Computed values

HSE predicts that a vacant P site neighboring Te on the P site in cubic GaP (remark: Te_P–v_P can rearrange into a lower defect; shallow levels aren't counted) has a highest stable charge of 2 e and a lowest stable charge of 0 e.